Computed values

ZnSiSbP [I2₁2₁2₁]; PBEsol; bulk modulus 70 GPa
K₂ZrTaN₆ [Fm3̄m]; MACE-MPA-0 (machine-learned potential); bulk modulus 95 GPa
Gd₂Rh₃Al [R3̄m]; MACE-MPA-0 (machine-learned potential); bulk modulus 127 GPa
Hf₅In₃ [Cmmm]; r2SCAN; bulk modulus 105 GPa
Bi₃AlO [Pm3̄m]; LDA; bulk modulus 71 GPa
IrPtSi2 [Pmc21]; HSE06; bulk modulus 222 GPa
LiAg₂VS₃Se [Cm]; PBEsol; bulk modulus 21 GPa
ScPtAu₂ [P4/mmm], constrained to the ScPtPd₂ lattice; HSE06; bulk modulus 246 GPa
Pb₂AlNbO₆ [Fm3̄m]; SevenNet-l3i5 (machine-learned potential); bulk modulus 169 GPa
NiAg₄ [I4/mmm]; PET-OMat-S (machine-learned potential); bulk modulus 100 GPa
Ti₃MoSi₂ [P3̄m1]; PET-OMat-S (machine-learned potential); bulk modulus 160 GPa
TaRhNi₄ [F4̄3m]; PBEsol; bulk modulus 263 GPa
In₄PAsSb₂ [Aem2]; PET-OMAD-S (machine-learned potential); bulk modulus 48 GPa
PdAu₃Ga₆ [P3m1]; MACE-MPA-0 (machine-learned potential); bulk modulus 69 GPa
Ag₇Ni₂ [Fmmm]; EAM (force field); bulk modulus 115 GPa
V2MoFe [Fm-3m]; r2SCAN; bulk modulus 243 GPa
TiNb4N5 [C2/m]; PET-OMat-S (machine-learned potential); bulk modulus 273 GPa
Hf₃Co₄Al [R3̄m], constrained to the Hf₃Ru₄Al lattice; r2SCAN; bulk modulus 115 GPa
SrAg₂Al₃ [P6/mmm]; r2SCAN; bulk modulus 76 GPa
FeCoAl [P3m1]; PET-OMat-S (machine-learned potential); bulk modulus 175 GPa
NbCuAl [Imma], constrained to the ZrCuAl lattice; MACE-MPA-0 (machine-learned potential); bulk modulus 83 GPa
AsCu3 [Pm-3m]; rev-vdW-DF2; bulk modulus 125 GPa
FrAg2CuSe2 [C2/m]; PET-MAD-S 1.6 (machine-learned potential) (remark: doubtful: it relaxed to a cell whose proportions differ from the given one's by over 8%); bulk modulus 13 GPa
PbNbF6 [Fm-3m]; PBEsol; bulk modulus 52 GPa